First-principles data

CoIrMnSn in F4̄3m, no. 216, -2% uniaxial strain along [110] / GGA-PBEsol / DOS within ~0.2 eV of E_F 0.274 states/eV per atom / average Fermi velocity 5.922 10⁵ m/s / spin polarization near the Fermi level 86.13 % / maximum local spin moment 3.400 Bohr magnetons / energy difference ΔE with respect to the unstrained lattice 3.374 meV/atom / σ_uniaxial (tensile > 0) -3.767 GPa
Ni₃PtS₆ in R3, no. 146 / r²SCAN / atomic volume 15.5 A^3/atom
TiTa2Ge6 in C222 / GGA-PBEsol / E_form -0.40 eV per atom
Ag₂Ni₇Ru₃ in P3m1, no. 156 / GGA-PBEsol / net magnetic moment μ 0.19 Bohr magnetons per atom